Relaxed structures from a DFT study of Be on In's site at the perfect screw dislocation in InP (F-43m)

They can include metastable forms and reference structures, such as a clean host or a free molecule. Learned potentials proposed many of the starting structures, and made any amorphous part.

The defect in the dipole's cell (BeIn287P288, charge +1), relaxed in r2SCAN:
576
Lattice="22.1075 -20.4519 2.0873 21.4886 20.4519 -2.0897 0 0 16.707" pbc="T T T"
In 31.319 10.638 -1.027
P 14.399 9.72 -0.792
P 28.898 9.833 -0.794
In 14.393 7.162 -0.7
P 26.496 6.394 -0.589
P 21.65 9.803 -0.569
In 16.806 10.588 -0.634
In 24.061 10.67 -0.612
P 16.804 13.147 -0.601
In 26.464 14.105 -0.641
P 19.253 6.374 -0.54
In 21.659 7.247 -0.52
P 24.054 13.229 -0.541
In 19.21 14.019 -0.51
In 19.284 3.822 -0.377
P 19.186 16.574 -0.347
In 21.587 17.458 -0.326
In 17.113 0.405 -0.039
In 24.257 0.449 0.034
In 42.369 0.416 0.027
P 21.495 20.004 -0.027
In 6.026 0.496 0.106
P 28.829 -0.298 0.203
P 26.762 -3.786 0.422
In 14.705 -3.074 0.414
P 5.919 3.035 0.415
In 37.424 3.759 0.434
In 29.149 -2.855 0.54
P 35 2.847 0.595
P 12.352 -4.049 0.738
In 8.329 3.848 0.68
In 12.287 -6.566 0.816
P 8.33 6.416 0.785
P 31.621 -7.203 0.869
In 32.531 7.193 0.907
P 10.747 9.781 1.022
P 32.542 9.758 1.02
In 10.747 7.212 1.134
P 9.84 -7.256 1.181
In 34.018 -6.362 1.236
P 30.105 6.394 1.241
P 33.964 -3.75 1.337
In 29.976 3.842 1.321
In 13.17 10.589 1.25
In 27.69 10.699 1.32
P 13.234 2.889 1.382
P 15.618 6.336 1.423
P 27.698 13.26 1.411
P 11.159 -0.615 1.524
In 18.027 7.2 1.532
In 25.282 7.27 1.492
P 18.021 9.759 1.469
P 25.281 9.829 1.464
In 20.429 10.629 1.522
In 15.58 14.001 1.469
P 4.947 -3.788 1.641
In 36.414 -3.029 1.639
In 7.345 -2.879 1.562
P 27.693 2.755 1.639
In 15.632 3.777 1.586
P 22.874 6.404 1.574
P 20.419 13.186 1.576
In 22.827 14.058 1.566
P 20.498 2.963 1.74
In 22.896 3.849 1.729
P 22.793 16.612 1.743
Be 27.712 0.542 1.942
P 36.209 -0.479 1.986
In 13.468 0.381 2.007
P 18.217 -0.467 2.116
P 25.667 -0.293 2.067
In 20.61 0.418 2.067
In 38.672 0.385 2.092
In 2.387 0.454 2.08
P 7.242 -0.358 2.171
P 20.807 -17.488 2.4
In 23.211 -16.599 2.41
P 23.156 -3.791 2.393
In 18.289 -3.016 2.387
In 25.549 -2.839 2.441
P 15.889 -3.897 2.527
P 38.643 2.924 2.493
In 4.721 3.876 2.521
P 23.182 -14.045 2.562
In 18.336 -13.252 2.6
In 25.591 -13.175 2.644
In 20.745 -9.808 2.612
P 20.748 -7.247 2.559
In 23.156 -6.353 2.569
P 15.919 -14.132 2.7
P 18.334 -10.692 2.664
P 25.589 -10.613 2.673
P 28 -7.176 2.729
In 15.893 -6.452 2.664
P 30.432 -3.738 2.736
In 11.042 -3.021 2.697
In 27.996 -9.738 2.818
P 9.556 3.123 2.84
In 33.813 3.763 2.813
In 13.477 -9.87 2.879
P 13.487 -7.314 2.918
In 30.415 -6.326 2.921
P 33.777 6.325 2.938
In 9.49 0.587 3.09
In 31.329 10.658 3.144
P 35.28 -7.3 3.297
In 8.629 -6.335 3.313
P 31.356 3.095 3.347
P 11.984 6.348 3.273
In 11.991 3.774 3.394
In 28.893 7.272 3.351
P 14.382 9.762 3.384
P 28.909 9.83 3.377
P 8.667 -3.761 3.514
In 14.394 7.196 3.477
In 16.798 10.603 3.54
In 26.46 14.095 3.529
In 32.796 -3.058 3.552
P 19.244 6.356 3.638
P 26.505 6.383 3.556
P 21.646 9.792 3.608
In 24.056 10.661 3.563
P 16.789 13.165 3.57
P 24.052 13.219 3.634
P 37.672 -3.891 3.693
P 16.858 2.917 3.722
In 26.526 3.813 3.66
In 21.65 7.233 3.655
In 19.2 14.031 3.667
In 3.706 -2.953 3.775
In 40.078 -3.019 3.834
P 24.113 3 3.829
In 19.265 3.798 3.799
P 19.167 16.588 3.831
P 28.745 -0.351 3.92
In 21.572 17.469 3.855
P 39.99 -0.468 4.106
P 21.871 -0.434 4.143
In 16.91 0.38 4.141
In 24.269 0.451 4.066
In 30.955 0.741 4.05
P 3.538 -0.418 4.159
In 35.237 0.412 4.242
In 42.389 0.419 4.158
In 5.911 0.454 4.246
P 21.464 20.016 4.157
P 14.469 -0.488 4.252
P 24.426 -17.452 4.478
In 19.572 -16.649 4.508
P 19.513 -3.868 4.48
In 21.91 -2.979 4.454
In 19.526 -6.422 4.641
P 26.723 -3.78 4.585
In 14.639 -3.034 4.587
P 5.945 3.017 4.593
In 37.441 3.788 4.638
P 19.55 -14.092 4.672
P 26.802 -14.021 4.738
In 21.961 -13.21 4.655
P 21.955 -10.651 4.703
In 24.364 -9.776 4.746
P 17.121 -7.302 4.735
P 24.358 -7.216 4.677
In 29.098 -2.853 4.681
In 14.71 -13.285 4.826
In 17.12 -9.856 4.765
In 26.763 -6.339 4.781
P 32.933 -0.627 4.841
P 35.031 2.907 4.843
In 29.21 -13.171 4.927
P 14.712 -10.733 4.921
P 29.207 -10.614 4.922
P 12.198 -3.781 4.887
In 8.328 3.962 4.901
P 31.632 -7.246 5.046
In 12.232 -6.375 4.983
P 8.316 6.496 4.976
In 32.556 7.215 5.08
In 31.627 -9.81 5.158
P 10.75 9.791 5.204
P 32.55 9.776 5.189
In 10.754 7.226 5.31
P 9.835 -7.226 5.359
In 34.08 -6.57 5.402
P 30.129 6.438 5.422
P 34.141 -4.041 5.496
In 30.083 3.901 5.547
In 13.172 10.588 5.467
In 27.68 10.69 5.485
P 13.216 2.827 5.593
P 15.609 6.314 5.592
In 25.285 7.245 5.649
P 18.017 9.755 5.637
P 25.278 9.809 5.632
P 27.68 13.246 5.587
In 7.368 -2.925 5.713
P 22.874 6.398 5.747
In 18.018 7.192 5.706
In 20.426 10.629 5.693
P 20.421 13.189 5.746
In 15.583 13.985 5.665
In 22.831 14.064 5.738
P 4.954 -3.803 5.811
In 36.501 -3.076 5.813
P 27.702 3.022 5.811
In 15.617 3.748 5.771
P 20.502 2.963 5.911
In 22.9 3.844 5.9
P 22.805 16.622 5.91
In 9.466 0.549 6.043
In 27.728 0.477 6.132
P 18.227 -0.476 6.204
P 36.556 -0.532 6.174
In 20.62 0.416 6.185
P 7.125 -0.418 6.298
P 25.359 -0.412 6.255
In 38.898 0.403 6.262
In 2.373 0.454 6.29
In 13.364 0.344 6.437
In 18.278 -3.021 6.541
P 20.802 -17.489 6.567
In 23.205 -16.606 6.578
P 23.107 -3.832 6.581
In 25.505 -2.946 6.642
P 23.182 -14.05 6.734
P 20.731 -7.261 6.742
P 15.881 -3.907 6.656
P 38.687 2.928 6.669
In 4.716 3.875 6.67
In 18.339 -13.244 6.78
In 25.59 -13.177 6.82
P 18.33 -10.689 6.848
P 25.581 -10.619 6.846
In 20.74 -9.817 6.793
In 15.895 -6.461 6.82
In 23.137 -6.386 6.751
P 15.926 -14.112 6.895
P 27.983 -7.205 6.895
P 30.401 -3.79 6.855
In 13.483 -9.863 7.014
In 27.993 -9.766 6.988
P 13.481 -7.307 7.013
P 9.545 2.985 6.97
In 33.734 3.784 7.028
In 30.393 -6.358 7.073
In 11.046 -3.129 7.128
P 32.975 -0.66 7.078
P 33.769 6.347 7.128
In 31.323 10.645 7.322
P 11.969 6.34 7.448
In 8.607 -6.357 7.501
In 32.831 -3.184 7.484
In 11.943 3.773 7.547
In 28.886 7.299 7.527
P 28.899 9.847 7.548
P 35.277 -7.305 7.555
P 11.159 -0.614 7.613
P 31.337 2.959 7.563
P 14.398 9.718 7.561
P 8.617 -3.799 7.726
P 26.492 6.423 7.748
In 14.394 7.16 7.653
In 16.806 10.586 7.72
In 24.062 10.666 7.731
In 26.462 14.107 7.706
P 19.255 6.373 7.812
In 21.661 7.245 7.829
P 21.65 9.802 7.782
P 16.803 13.145 7.753
P 24.054 13.227 7.808
In 19.209 14.019 7.845
P 37.675 -3.91 7.916
In 3.72 -2.937 7.943
P 16.89 2.932 7.903
In 26.505 3.87 7.912
In 40.074 -3.026 8.032
P 24.106 3.001 8.014
In 19.285 3.819 7.973
P 19.186 16.575 8.009
In 21.588 17.458 8.029
In 35.186 0.351 8.165
P 3.621 -0.399 8.336
P 21.77 -0.437 8.341
P 28.899 -0.418 8.283
In 17.119 0.404 8.305
In 24.156 0.456 8.312
P 21.495 20.005 8.329
P 14.784 -0.532 8.399
P 40 -0.481 8.359
In 42.385 0.418 8.372
In 6.024 0.496 8.459
In 21.877 -2.984 8.636
In 31.235 0.538 8.56
P 24.419 -17.449 8.654
In 19.598 -16.631 8.689
P 19.477 -3.866 8.657
P 19.563 -14.081 8.848
In 21.971 -13.209 8.83
In 19.508 -6.421 8.82
P 26.743 -3.806 8.771
In 14.706 -3.073 8.764
P 5.918 3.036 8.768
In 37.42 3.758 8.794
P 26.805 -14.019 8.915
P 21.959 -10.654 8.879
In 17.107 -9.849 8.946
In 24.367 -9.784 8.925
P 17.099 -7.29 8.915
P 24.357 -7.228 8.856
In 29.148 -2.927 8.868
In 14.7 -13.256 9.011
In 26.764 -6.361 8.957
P 35.015 2.834 8.974
In 8.328 3.847 9.033
In 29.207 -13.149 9.137
P 14.689 -10.695 9.1
P 29.211 -10.593 9.111
P 12.354 -4.046 9.089
P 8.328 6.415 9.139
P 31.625 -7.216 9.219
In 12.289 -6.563 9.168
In 31.636 -9.789 9.339
In 32.553 7.239 9.262
P 10.745 9.781 9.38
P 32.554 9.796 9.375
P 9.842 -7.25 9.531
In 10.745 7.212 9.49
In 34.032 -6.406 9.597
In 30.122 3.955 9.648
P 30.12 6.488 9.588
In 13.173 10.575 9.611
P 34.011 -3.814 9.699
P 13.236 2.89 9.736
In 27.689 10.71 9.665
P 15.62 6.336 9.778
In 25.278 7.281 9.841
P 18.022 9.758 9.823
P 25.281 9.838 9.813
P 27.698 13.269 9.76
In 15.582 13.99 9.828
In 7.344 -2.878 9.914
P 11.162 -0.613 9.876
In 15.634 3.776 9.941
P 22.874 6.406 9.927
In 18.03 7.199 9.886
In 20.431 10.628 9.875
P 20.419 13.186 9.931
In 22.828 14.055 9.919
P 4.945 -3.787 9.993
In 36.446 -3.048 9.99
P 27.745 3.017 9.992
P 20.497 2.965 10.096
In 22.893 3.852 10.087
P 22.792 16.61 10.099
P 36.294 -0.498 10.323
P 25.352 -0.417 10.437
In 13.474 0.381 10.359
In 20.594 0.422 10.429
In 38.725 0.387 10.435
In 2.386 0.454 10.436
In 27.722 0.461 10.371
P 18.206 -0.467 10.472
P 7.241 -0.357 10.524
P 23.1 -3.838 10.749
In 18.287 -3.016 10.743
P 20.813 -17.487 10.75
In 23.215 -16.599 10.762
In 25.497 -2.955 10.808
P 38.661 2.925 10.842
P 23.183 -14.045 10.915
P 20.727 -7.266 10.912
In 23.132 -6.391 10.923
P 15.888 -3.892 10.88
In 4.721 3.876 10.875
In 18.336 -13.256 10.954
In 25.591 -13.177 10.998
P 18.328 -10.698 11.017
P 25.587 -10.616 11.026
In 20.737 -9.823 10.966
In 15.897 -6.446 11.017
In 11.045 -3.018 11.05
P 15.922 -14.133 11.057
P 27.999 -7.182 11.079
P 30.45 -3.754 11.068
In 13.49 -9.852 11.233
In 27.995 -9.743 11.171
P 9.556 3.123 11.193
In 33.789 3.789 11.159
P 13.492 -7.3 11.272
In 30.416 -6.334 11.266
P 33.789 6.351 11.291
In 9.491 0.587 11.442
In 31.277 0.602 11.481
In 31.332 10.678 11.5
P 11.984 6.348 11.628
P 35.285 -7.319 11.667
In 8.631 -6.329 11.664
P 31.355 3.136 11.717
In 11.991 3.774 11.748
In 28.891 7.316 11.706
P 14.383 9.758 11.746
P 28.907 9.866 11.73
In 14.396 7.193 11.834
P 8.669 -3.756 11.865
In 32.833 -3.063 11.859
P 26.496 6.437 11.924
In 16.799 10.601 11.897
In 24.06 10.659 11.92
P 16.79 13.162 11.931
In 26.463 14.093 11.884
P 19.247 6.356 11.993
In 21.653 7.235 12.011
P 21.649 9.792 11.962
P 24.054 13.217 11.988
In 19.2 14.029 12.024
P 37.68 -3.903 12.059
In 3.706 -2.954 12.13
P 16.86 2.918 12.079
In 26.51 3.883 12.062
In 40.081 -3.022 12.194
P 24.117 3.006 12.189
In 19.267 3.798 12.16
P 19.165 16.587 12.193
In 21.57 17.467 12.212
P 39.996 -0.471 12.473
P 3.536 -0.419 12.515
P 21.82 -0.442 12.527
P 29.056 -0.328 12.499
In 16.914 0.383 12.504
In 35.301 0.387 12.543
In 42.393 0.418 12.52
In 24.192 0.463 12.509
P 21.46 20.014 12.521
P 14.472 -0.485 12.609
In 5.91 0.454 12.6
P 24.427 -17.452 12.833
P 19.503 -3.871 12.839
In 21.9 -2.988 12.821
In 19.584 -16.645 12.86
P 26.743 -3.783 12.94
In 14.642 -3.03 12.944
P 5.945 3.017 12.948
P 19.556 -14.089 13.026
In 21.966 -13.209 13.01
P 24.359 -7.218 13.031
In 19.523 -6.424 12.999
In 29.135 -2.869 13.023
P 32.994 -0.634 12.959
In 37.454 3.791 12.98
P 26.802 -14.02 13.093
P 21.956 -10.651 13.057
In 17.125 -9.852 13.12
In 24.366 -9.778 13.101
P 17.12 -7.299 13.09
In 26.767 -6.344 13.132
In 14.719 -13.272 13.179
P 12.2 -3.773 13.241
P 35.053 2.891 13.154
In 29.21 -13.17 13.281
P 14.718 -10.722 13.276
P 29.206 -10.613 13.277
In 12.236 -6.365 13.339
In 8.328 3.963 13.255
P 8.316 6.497 13.33
P 31.622 -7.236 13.407
In 32.55 7.233 13.42
In 31.623 -9.802 13.514
P 32.552 9.791 13.543
P 10.748 9.797 13.558
P 9.837 -7.21 13.714
In 10.754 7.23 13.663
In 34.075 -6.576 13.763
P 34.132 -4.051 13.843
In 30.075 3.943 13.811
P 30.118 6.481 13.769
In 13.17 10.593 13.826
P 13.216 2.827 13.946
P 15.61 6.313 13.948
In 27.682 10.692 13.851
P 27.681 13.248 13.947
In 25.283 7.255 14.032
P 18.019 9.754 13.992
P 25.278 9.816 13.998
In 20.429 10.628 14.048
In 15.579 13.988 14.023
In 7.369 -2.925 14.066
In 15.617 3.747 14.127
P 22.874 6.401 14.107
In 18.019 7.192 14.06
P 20.424 13.188 14.1
In 22.834 14.063 14.092
P 4.956 -3.805 14.165
In 36.489 -3.091 14.169
P 27.712 3.043 14.175
P 20.505 2.964 14.271
In 22.902 3.848 14.266
P 22.808 16.62 14.264
In 9.466 0.549 14.395
P 36.549 -0.541 14.533
P 18.228 -0.474 14.575
P 25.403 -0.407 14.623
In 20.619 0.419 14.584
In 38.894 0.399 14.629
In 2.37 0.453 14.649
In 27.765 0.503 14.564
P 7.125 -0.418 14.651
In 13.362 0.344 14.793
P 20.807 -17.489 14.923
In 23.209 -16.604 14.933
P 23.12 -3.825 14.938
In 18.28 -3.018 14.904
P 15.883 -3.904 15.014
In 25.523 -2.948 14.997
P 38.688 2.928 15.02
In 4.716 3.875 15.025
P 23.184 -14.049 15.09
In 18.345 -13.24 15.133
In 20.745 -9.812 15.147
P 20.736 -7.256 15.097
In 23.143 -6.38 15.105
P 15.934 -14.109 15.246
In 25.591 -13.174 15.176
P 18.335 -10.685 15.203
P 25.582 -10.617 15.203
In 15.897 -6.457 15.177
P 30.372 -3.77 15.231
P 32.943 -0.628 15.196
In 27.993 -9.762 15.344
P 27.98 -7.201 15.252
P 9.544 2.985 15.323
In 33.792 3.799 15.308
In 13.486 -9.855 15.367
P 13.483 -7.3 15.368
In 30.384 -6.344 15.439
In 11.047 -3.128 15.484
P 33.767 6.353 15.465
In 32.799 -3.154 15.79
P 11.97 6.341 15.799
P 35.271 -7.298 15.919
In 8.608 -6.355 15.86
P 31.331 3.123 15.882
In 11.942 3.773 15.9
In 28.884 7.282 15.897
P 11.156 -0.613 15.968
In 30.923 0.668 15.984
P 8.617 -3.797 16.082
P 37.659 -3.906 16.282
In 3.723 -2.94 16.297
P 16.889 2.932 16.257
In 26.516 3.831 16.311
In 40.062 -3.026 16.391
P 24.11 2.989 16.368
In 35.161 0.378 16.484
P 39.978 -0.481 16.733
P 3.623 -0.401 16.69
P 21.84 -0.423 16.71
P 14.78 -0.533 16.757
P 24.419 -17.449 17.01
In 19.6 -16.63 17.042
P 19.494 -3.858 17.013
In 21.896 -2.97 16.999
P 19.565 -14.079 17.203
In 21.973 -13.204 17.185
P 21.963 -10.648 17.234
P 24.366 -7.215 17.211
In 19.516 -6.413 17.177
P 26.806 -14.018 17.27
In 17.111 -9.844 17.3
In 24.371 -9.773 17.282
P 17.106 -7.286 17.27
In 26.772 -6.341 17.315
In 14.702 -13.251 17.358
In 29.208 -13.146 17.491
P 14.691 -10.691 17.452
P 29.212 -10.588 17.465
In 31.637 -9.78 17.694
